Computed values

At the r²SCAN level, Y5Ni2Pb (space group Pmmn) shows a density of 6.20 g cm⁻³, a formation energy ΔE$_{cp}$ relative to the most competing phases of 81 meV per atom, an E$_{coh}$ per atom of 4.46 eV per atom and a density of states at the Fermi level of 0.92 per eV per atom.
At the r2SCAN+rVV10 level, Th$_{2}$Ge$_{2}$Sb (space group I4/mmm, no. 139) shows a density of 9.05 g cm⁻³, a formation energy ΔE$_{cp}$ relative to the most competing phases of 58 meV per atom, an E$_{coh}$ per atom of 5.58 eV per atom and a density of states at the Fermi level of 0.32 per eV per atom.
At the r²SCAN level, SrAl$_{4}$ (space group I4/mmm, no. 139) shows a density of 2.92 g cm⁻³, a formation energy ΔE$_{cp}$ relative to the most competing phases of -68 meV per atom, an E$_{coh}$ per atom of 3.49 eV per atom and a density of states at the Fermi level of 0.25 per eV per atom. Experiment gives it a density of 2.948 g/cm³ (X-ray density).
According to r²SCAN, Pt$_{5}$Si$_{2}$ (space group I4/mmm, no. 139) has a density of 15.87 g cm⁻³, an E$_{coh}$ per atom of 6.06 eV per atom and a density of states at the Fermi level of 0.30 per eV per atom.
At the r²SCAN level, TlLaThN$_{2}$ (space group I4mm, no. 107) shows a density of 8.55 g cm⁻³, a formation energy ΔE$_{cp}$ relative to the most competing phases of 88 meV per atom, an E$_{coh}$ per atom of 5.60 eV per atom and a density of states at the Fermi level of 0.08 per eV per atom.
According to r²SCAN, Na$_{3}$Mg$_{2}$Al$_{2}$F$_{13}$ (space group Cm, no. 8) has a density of 2.78 g cm⁻³, a formation energy ΔE$_{cp}$ relative to the most competing phases of 58 meV per atom and an E$_{coh}$ per atom of 4.84 eV per atom.
At the r2SCAN+rVV10 level, Pb$_{3}$Mg$_{4}$TiO$_{12}$ (space group R3, no. 146) shows a density of 6.94 g cm⁻³, a formation energy ΔE$_{cp}$ relative to the most competing phases of 27 meV per atom and an E$_{coh}$ per atom of 4.97 eV per atom.
According to HSE, La$_{16}$Cu$_{15}$HgO$_{15}$S$_{16}$F (space group I$\bar{4}$, no. 82) has a density of 6.22 g cm⁻³.